Calculated properties

compound; space group; theory; theoretical band gap E_g [eV]; experimental value
HfSeS₂; P1̄; HSE06+D3; 1.31; -
InF; Pbcm; HSE06; 1.25; -
K₂Pd₃S₄; Fddd; HSE06; 2.23; -
Hf2Ni; I4/mcm; r2SCAN; 0.00; band gap = 0 eV (C16, a metal, no gap)
antifluorite Mg₂Ge; Fm3̄m; DD-RSH-CAM with spin-orbit coupling; 0.42; band gap = 0.55 eV (cubic)
Zn₂As₃Br; Cc; HSE06; 2.06; -
KBaNbO4; P4/nmm; DD-r2SCANH with spin-orbit coupling; 3.99; -
SrSeO₃; P2₁/m; HSE06; 5.11; -